crystal & space group & system & functional & remark & highest-frequency Γ mode without LO–TO splitting [1/cm] \\
\hline
palladium monosilicide & F$\bar{4}$3m & under 12 GPa & GGA-PBEsol & without LO-TO splitting & 395 \\